First-principles data

Crystal	Space group	Functional	Result
TaMnFe4	F-43m	r2SCAN	Ta-site μ_spin magnitude (incl. SOC) 0.78 μB; Mn-site μ_spin magnitude (incl. SOC) 3.61 μB; Fe-site μ_spin magnitude (incl. SOC) 2.50 μB; net μ_spin (SOC) 11.98 μB per formula unit
orthorhombic CmVS₃	No. 62	r2SCAN	Cm-site μ_spin magnitude (incl. SO coupling) 6.57 μB; V-site μ_spin magnitude (incl. SOC) 1.64 μB; net μ_spin (SOC) 4.83 μB per formula unit
trigonal Rb₃AgPu₂O₉	No. 164	r2SCAN	Pu-site μ_spin magnitude (incl. SOC) 1.16 μB
HfMnAs2	P-3m1	r2SCAN	Mn-site μ_spin magnitude (incl. SOC) 4.02 μB; net μ_spin (SOC) 4.11 μB per formula unit
cubic HfTiRuIr	No. 216	r2SCAN	Ru-site μ_spin magnitude (incl. SOC) 0.40 μB; Ir-site μ_spin magnitude (incl. SOC) 0.20 μB; net μ_spin (SOC) 0.48 μB per formula unit
Pa2FePt3Si4	P-4m2	r2SCAN	Fe-site μ_spin magnitude (incl. SOC) 1.91 μB
hexagonal CoIr₃	No. 187	r2SCAN	Co-site μ_spin magnitude (incl. SOC) 2.12 μB
rock-salt NpAs	-	r2SCAN	Np-site μ_spin magnitude (incl. SOC) 3.47 μB; net μ_spin (SOC) 3.77 μB per formula unit
K3Zn2PtO6	C2/m	r2SCAN	Pt-site μ_spin magnitude (incl. SOC) 0.20 μB; net μ_spin (SOC) 0.74 μB per formula unit
triclinic NaTlCo₂Cl₈	No. 2	r²SCAN+U+rVV10	Co-site μ_spin magnitude (incl. SOC) 2.84 μB; Cl-site μ_spin magnitude (incl. SOC) 0.17 μB
orthorhombic Ta₅FeRu₆	No. 71	r2SCAN	Fe-site μ_spin magnitude (incl. SOC) 2.97 μB
trigonal TaV₂Se₄S₂	No. 156	r²SCAN+rVV10	Ta-site μ_spin magnitude (incl. SOC) 0.27 μB; V-site μ_spin magnitude (incl. SOC) 1.04 μB; net μ_spin (SOC) 0.61 μB per formula unit